Computed values

[PET-OMAD-S (machine-learned potential)] Ba2Si3O8 in P2_1, -0.75% equibiaxial strain in (001): strain-induced change in total energy = 0.539 meV per atom, mean biaxial stress (tension positive) = -0.744 GPa
[PET-MAD-S 1.6 (machine-learned potential)] NaSrSb in P6_3/mmc, uniaxial strain ε = +0.5% along [1-100]: strain-induced change in total energy = 0.046 meV per atom, uniaxial tensile stress (negative in compression) = 0.054 GPa
[LDA] RaCrS2 in P4/nmm, +3% equibiaxial strain in (001): strain-induced change in total energy = 21.27 meV per atom, mean biaxial stress (tension positive) = 4.570 GPa
[PET-OMAD-S (machine-learned potential)] Rh5TlAl4 in P4/mmm, sheared by +3.6% between the [100] and [001] axes: strain-induced change in total energy = 3.523 meV per atom, tangential stress = 2.212 GPa
[PBEsol] pyrite-type PbO2 in Pa-3, +0.5% equibiaxial strain in (001): strain-induced change in total energy = 0.289 meV per atom, mean biaxial stress (tension positive) = 0.995 GPa
[GFN1-xTB (tight binding)] PbTi3O7 in P2_1/m, uniaxial ε_[100] = -3%, ε_⊥ = 0: strain-induced change in total energy = 6.456 meV per atom, uniaxial tensile stress (negative in compression) = -6.695 GPa
[PET-OMat-S (machine-learned potential)] B2Al2NP3 in P3m1, uniaxial strain ε = -1% along [11-20]: strain-induced change in total energy = 0.904 meV per atom, uniaxial tensile stress (negative in compression) = -2.133 GPa
[PBEsol] YScCu2O4 in P-3m1, -2.4% equibiaxial strain in (0001): strain-induced change in total energy = 10.98 meV per atom, mean biaxial stress (tension positive) = -5.230 GPa
[SevenNet-l3i5+D3(BJ) (machine-learned potential)] CdSbO2F in P2_1/m, uniaxial ε_[010] = +2%, ε_⊥ = 0: strain-induced change in total energy = 2.552 meV per atom, uniaxial tensile stress (negative in compression) = 2.558 GPa
[SevenNet-0 (machine-learned potential)] MnRh2In in P4/mmm, +1% biaxial strain in the (001) plane: strain-induced change in total energy = 0.973 meV per atom, mean biaxial stress (tension positive) = 1.086 GPa
[PET-OMAD-S (machine-learned potential)] RhPdAs in P-62m, uniaxial strain ε = -2% along [0001]: strain-induced change in total energy = 1.813 meV per atom, uniaxial tensile stress (negative in compression) = -1.948 GPa
[PBEsol] ordered CdSe0.5Te0.5 in P3m1, sheared by +4.5% between the [0001] and [11-20] axes: strain-induced change in total energy = 2.304 meV per atom, tangential stress = 0.529 GPa